{"formula": "dissociation of gas-phase InH(NH3) on electron capture into neutral H and a loose fragment complex of overall formula In(NH3)⁻", "xc": "ωB97M-V//ωB97X-D3(BJ)", "remark": "not checked against measurements", "thermochemical reaction threshold ΔE(0 K) [eV]": 2.48}